Compound & Theory & Remark & Activation barrier from the adsorbed reactant [eV] \\
\hline
loss of one H atom from adsorbed CH$_3$CH$_2$CH$_2$CH to the Ru(0001) surface, leaving CH$_3$CH$_2$CH$_2$C* and H* & optB88-vdW//rev-vdW-DF2 & the same calculation in rev-vdW-DF2 missed its lab check & 0.04 \\